Computed values

Al4GaN3As2 (space group P1) / MS-PBEl / E_mix (ref. Ga5N3As2 and Al5N3As2, both C2): 16.41 meV/atom
NaPb4B3N6 (space group Im-3m) / DFT-HSE06 / mean density of states in a window of roughly ±0.4 eV centred on E_F: 0.051 states/eV per atom / polycrystalline shear modulus in the Voigt-Reuss-Hill approximation: 39.15 GPa / Young's modulus E in the Hill approximation: 101.1 GPa / stiffness matrix element C11: 135.9 GPa / stiffness matrix element C12: 53.04 GPa / stiffness matrix element C44: 37.71 GPa
tetragonal ScTiPd6 (space group No. 123), Au_Pd (next to 8 Pd and 4 Ti), 1 in 24 / rev-vdW-DF2 (remark: doubtful) / mean density of states in a window of roughly ±0.4 eV centred on E_F: 0.479 states/eV per atom
tetragonal RhCo (space group No. 141), (110) surface plane, 7.7 Å film / DFT-r2SCAN / magnetic moment per atom: 1.6 μ_B/atom
hexagonal MgMoN2 (space group No. 194), La_Mo, 1 in 8 / r2SCAN-L / maximum site-projected spin moment: 0.177 μB
orthorhombic ScPdP (space group No. 62) / PET-MAD-S 1.6 (machine-learned potential) / V/N: 16 A^3/atom
triclinic La4YAl3O12 (space group No. 2) / MACE-MPA-0 (machine-learned potential) / K_0: 159 GPa
Ti5WRu4 (space group P4/mmm), (101) surface, 9.0 Å film / DFT-r2SCAN / nearest-neighbor distance averaged over all atoms: 2.548 Å / separation of the film's two opposite outermost atomic planes: 8.197 Å / shortest interatomic distance: 2.441 Å
B2 RhAl (space group Pm-3m), Zn substituting for Rh, 1 in 32 / DFT-PBEsol (remark: doubtful) / ΔE_sub: 2.6 eV
Mg4CeNdSi4 (space group I4/mmm) / SOGGA / maximum site-projected spin moment: 3.068 μB / E_mix (ref. Mg2CeSi2 and Mg2NdSi2, both P4/mmm): 22.01 meV/atom
NbVB (space group I4/mmm), (100) surface, 8.2 Å film / DFT-HSE06 (remark: doubtful: it includes the strain energy of another functional's geometry) / γ_surf: 3.6 J/m^2
hexagonal Sc6IrAs2 (space group No. 189), (10-10) surface plane, 6.3 Å film / HSE12s / E_vac − E_F: 3.1 eV